First-principles data

We ran r2SCAN with HSE06 band edges on the Alᵢ defect in alpha-quartz GeO₂ (P3₁21) (remark: a lower state may be missing; a further charge may be stable) and found that its most positive thermodynamically stable charge state is 3 e and its lowest stable charge state q is 1 e. When the Nᵢ defect in ordered Hf₀.₅Zr₀.₅O₂ (P2₁) (atomically ordered alloy) is calculated with r2SCAN with HSE06 band edges (remark: a lower state may be missing; a further charge may be stable), the most positive thermodynamically stable charge state is 3 e and the lowest stable charge state q is -3 e. We ran DD-RSH-CAM on the Wᵢ defect in zincblende GaSb (remark: a lower state may be missing; a charge may not be stable; a further charge may be stable; this method missed its lab check) and found that its most positive thermodynamically stable charge state is 2 e. We ran DD-RSH-CAM on the Sn_Al defect in wurtzite AlN (remark: this method missed its lab check) and found that its most positive thermodynamically stable charge state is 1 e and its lowest stable charge state q is -1 e. When Ge on Y's site in orthorhombic YF3 (Pnma) is calculated with r2SCAN with HSE06 band edges (remark: this method missed its lab check), the most positive thermodynamically stable charge state is 1 e. When the Se_P defect in ordered InAs₀.₂₅P₀.₇₅ (P4̄3m) (atomically ordered alloy) is calculated with HSE06 (remark: this method missed its lab check), the most positive thermodynamically stable charge state is 1 e and the lowest stable charge state q is 0.00 e. We ran r2SCAN+rVV10 with HSE06 band edges on the Ge_In defect in ZB InAs (remark: this method missed its lab check) and found that its most positive thermodynamically stable charge state is 1 e and its lowest stable charge state q is 0.00 e. We ran r2SCAN with HSE06 band edges on interstitial Si in diamond-cubic Ge (Fd-3m) (remark: a charge may not be stable; a lower state may be missing; this method missed its lab check) and found that its most positive thermodynamically stable charge state is 2 e and its lowest stable charge state q is 0.00 e.